CuF2 (Pbca), +1% [100] uniaxial strain; rVV10; net magnetic moment 0.0 μB/atom
CdP2Sn (R3m); PET-MAD-S 1.6 (machine-learned potential); volume 26 Å³/atom
Br3Cl3Cs2Zn2 (P-6m2), (10-10) plane strained biaxially by +2.4%; PBEsol+D3(BJ); volume 28 Å³/atom
H2KNaSe2 (Pm), lattice parameters set to KNaH2S2 values; GGA-PBE; mean distance to the nearest neighbour 1.932 Å; mean distance from the Se site to its first shell of neighbours 1.487 Å
Hf2O6Ti (I4/mmm); GGA-PBEsol; density 9.149 g/cm³; mean distance to the nearest neighbour 2.134 Å; lattice constant a 3.500 Å; lattice constant c 14.84 Å; mean distance from the Ti site to its 8 nearest neighbours 2.116 Å
CdTeMoO6 (P-421m), -1.5% biaxial strain in the (001) plane; GLLB-SC; hole mass (harmonic mean over directions) 5.914 m_e
GeSiSn (Cm), +1.6% (100) biaxial strain, out-of-plane dimension fixed; HSE; calculated smallest direct gap 0.372 eV
Al2AsGa2P3 (Pm), +2.4% [100] uniaxial strain; PET-MAD-S 1.6 (machine-learned potential); energy relative to the unstrained cell 4.469 meV/atom; uniaxial stress, positive in tension 2.848 GPa
Ag5CuGaSn (Pmm2), -0.75% [100] uniaxial strain; CHGNet 0.3.0 (machine-learned potential); energy relative to the unstrained cell 0.089 meV/atom; uniaxial stress, positive in tension -0.195 GPa
AsGa2P2SbSc2 (Pmm2), lattice parameters set to In2Ga2P2SbAs values; GGA-PBE; mean distance to the nearest neighbour 2.519 Å; mean distance from the Sc site to its 4 nearest neighbours 2.650 Å
CaCu2O2 (I4_1/amd), (001) plane strained biaxially by +2%; PBE+D3(BJ); calculated band gap 1.7 eV
GeS4Sb2 (R3m); r²SCAN (remark: doubtful: it includes the strain energy of another functional's geometry); formation energy -0.2 eV/atom
Ge8SSe4Te3 (Pm); HSE; calculated band gap 1.1 eV
low cristobalite (O2Si); MACE-MPA-0+D3(BJ) (machine-learned potential); energy relative to the P3221 structure 11.16 meV/atom
C2TaV (P4/mmm); GGA-PBE; lowest optical phonon at the zone centre (negative if imaginary) 196.9 cm⁻¹
HfS4V (C2/m), AFM, alternating (110) planes; PBE+D3(BJ); net magnetic moment 0.0 μB/atom